Calculated properties

PW91 predicts that PbBi in P4/mmm (on the lattice of NaBi) has a density of states within about 0.2 eV of the Fermi energy of 0.511 states/eV per atom.
DFT-LDA predicts that Au3In4Sn in P4mm has a density of states within about 0.2 eV of the Fermi energy of 0.431 states/eV per atom.